DFT results

Task: estimate the HISS result for a (100) slab of ScMo5 intermetallic [Cmmm, #65] (11.1 Å film).
Answer: WF 4.51 eV

Task: estimate the AM05 result for the (100) surface of La2Sc2BiSb [I4mm] (4.5 Å film).
Answer: WF 2.51 eV

Task: estimate the HSE06 result for a (100) slab of Ta6Nb intermetallic [C2/m, #12] (10.3 Å film).
Answer: WF 4.16 eV

Task: estimate the r2SCAN+rVV10 result for the (10-10) surface of Sc3GaO [P63/mmc] (15.8 Å film).
Answer: WF 4.04 eV

Q: What does PBEsol give for the (110) surface of Sc8C2O [C2/m] (11.2 Å film)?
A: The WF is 3.05 eV.

Q: What does WC give for a (001)-oriented film of YPt4Ge (yttrium platinum germanide) (about 14 Å thick (on the ordered crystal's own axes), with Sc for the outermost Y)?
A: The WF is 4.07 eV.

Task: estimate the optB88-vdW result for the D019 MoIr3 (0001) surface (6.6 Å film).
Answer: WF 5.09 eV

Task: estimate the TM result for the ordered Hf0.5Zr0.5Ge (110) surface [Pmc2_1, #26] (9.4 Å film).
Answer: WF 3.31 eV

Q: What does LDA give for a (100)-oriented film of MgLa2Ga2 intermetallic (about 8 Å thick (on the ordered crystal's own axes))?
A: The WF is 3.09 eV.

Task: estimate the r2SCAN result for a (110) slab of TiFeIrGa intermetallic [F-43m, #216] (4.2 Å film) (remark: doubtful).
Answer: WF 4.44 eV

Q: What does PBEsol give for a (100) slab of MgCuZn2Se4 (magnesium copper zinc selenide) [I-42m, #121] (8.4 Å film)?
A: The WF is 3.81 eV.

Q: What does PBEsol give for the (101) surface of CrPt [P4/mmm] (8.7 Å film) (remark: not the ground state; doubtful: the cells may be in different spin or electronic states, so their differences needn't come from the stated change)?
A: The WF is 5.21 eV.